Zr6C5 (C2/m, No. 12) / r2SCAN meta-GGA / adsorption energy E_ads of H at the r2SCAN level -1.16 eV
Cu4Ti3(110) surface (I4/mmm, No. 139) / r2SCAN meta-GGA / adsorption energy E_ads of H at the r2SCAN level -0.763 eV
NbZrC2(10-14) surface (R-3m, No. 166) / r2SCAN meta-GGA / adsorption energy E_ads of H at the r2SCAN level -0.14 eV / OH adsorption energy using the regularized-restored SCAN (r²SCAN) functional -0.542 eV / E_ads(H) − E_ads(OH) (r²SCAN) 0.41 eV
PtRh3(112) surface (I4/mmm, No. 139) / r2SCAN meta-GGA / adsorption energy E_ads of H at the r2SCAN level -0.628 eV / CO adsorption energy using the regularized-restored SCAN (r²SCAN) functional -2.11 eV / E_ads(H) − E_ads(CO) (r²SCAN) 1.48 eV
eta′-Sn5Cu6(112) surface / r2SCAN meta-GGA / adsorption energy E_ads of H at the r2SCAN level -0.098 eV
VHfSi(001) surface (P4/nmm, No. 129) / r2SCAN meta-GGA / adsorption energy E_ads of H at the r2SCAN level -0.88 eV / OH adsorption energy using the regularized-restored SCAN (r²SCAN) functional -2.198 eV / E_ads(H) − E_ads(OH) (r²SCAN) 1.32 eV
Pd3LaO4(211) surface (Pm-3n, No. 223) / r2SCAN meta-GGA / adsorption energy E_ads of H at the r2SCAN level -0.99 eV / CO adsorption energy using the regularized-restored SCAN (r²SCAN) functional -2.049 eV / E_ads(H) − E_ads(CO) (r²SCAN) 1.06 eV
Sn3Zr5C(10-10) surface (P6_3/mcm, No. 193) / r2SCAN meta-GGA / adsorption energy E_ads of H at the r2SCAN level -0.85 eV
IrGdGe(101) surface (Pnma, No. 62) / r2SCAN meta-GGA / adsorption energy E_ads of H at the r2SCAN level -0.85 eV / CO adsorption energy using the regularized-restored SCAN (r²SCAN) functional -2.486 eV / E_ads(H) − E_ads(CO) (r²SCAN) 1.64 eV
Ta2ZrB6(11-21) surface (P6/mmm, No. 191) / r2SCAN meta-GGA / adsorption energy E_ads of H at the r2SCAN level -0.59 eV / OH adsorption energy using the regularized-restored SCAN (r²SCAN) functional -1.038 eV / E_ads(H) − E_ads(OH) (r²SCAN) 0.44 eV
Nb2O2F3(100) surface (C2/c, No. 15), slab: large / r2SCAN meta-GGA / adsorption energy E_ads of H at the r2SCAN level 0.39 eV
D023 Pd3Mn(114) surface / r2SCAN meta-GGA / adsorption energy E_ads of H at the r2SCAN level -0.55 eV
AlZn3Rh4 (I4/mmm, No. 139), slab: large / r2SCAN meta-GGA / adsorption energy E_ads of H at the r2SCAN level -0.73 eV / adsorption energy E_ads of S at the r2SCAN level -1.677 eV / r2SCAN adsorption energy of H relative to that of S 0.94 eV
Zr4NbGa3 (I4/mcm), (411) surface / r2SCAN meta-GGA / adsorption energy E_ads of H at the r2SCAN level -1.30 eV / CH3 adsorption energy using the regularized-restored SCAN (r²SCAN) functional -0.66 eV / E_ads(H) − E_ads(CH3) (r²SCAN) -0.63 eV
Ta6C5(131) surface (C2/m, No. 12) / r2SCAN meta-GGA / adsorption energy E_ads of H at the r2SCAN level -0.307 eV
Ti4C3O (R-3m, No. 166) / r2SCAN meta-GGA (remark: −1.11 eV on another face) / adsorption energy E_ads of H at the r2SCAN level -0.19 eV
Cu2Ti(001) surface (Cmcm, No. 63) / r2SCAN meta-GGA / adsorption energy E_ads of H at the r2SCAN level -0.647 eV
Mn4SiP (Pnma), (114) surface / r2SCAN meta-GGA / adsorption energy E_ads of H at the r2SCAN level -0.92 eV / adsorption energy E_ads of N at the r2SCAN level -1.27 eV / r2SCAN adsorption energy of H relative to that of N 0.355 eV
In4NiCa(001) surface (Pmma, No. 51) / r2SCAN meta-GGA / adsorption energy E_ads of H at the r2SCAN level -0.12 eV
AlNiZr(11-21) surface (P-62m, No. 189) / r2SCAN meta-GGA / adsorption energy E_ads of H at the r2SCAN level -1.15 eV / CH3 adsorption energy using the regularized-restored SCAN (r²SCAN) functional -0.36 eV / E_ads(H) − E_ads(CH3) (r²SCAN) -0.79 eV
IrBa3O5(001) surface (Immm, No. 71) / r2SCAN meta-GGA / adsorption energy E_ads of H at the r2SCAN level -0.46 eV
InCuTe2(110) surface (I-42d, No. 122) / r2SCAN meta-GGA / adsorption energy E_ads of H at the r2SCAN level 0.55 eV / adsorption energy E_ads of S at the r2SCAN level 0.53 eV / r2SCAN adsorption energy of H relative to that of S 0.03 eV
CuNbZr(001) surface (P4/nmm, No. 129) / r2SCAN meta-GGA / adsorption energy E_ads of H at the r2SCAN level -0.73 eV / OH adsorption energy using the regularized-restored SCAN (r²SCAN) functional -1.381 eV / E_ads(H) − E_ads(OH) (r²SCAN) 0.65 eV
PbPd5Si(001) surface (P4/mmm, No. 123) / r2SCAN meta-GGA / adsorption energy E_ads of H at the r2SCAN level -0.47 eV / adsorption energy E_ads of O at the r2SCAN level 0.87 eV / r2SCAN adsorption energy of H relative to that of O -1.33 eV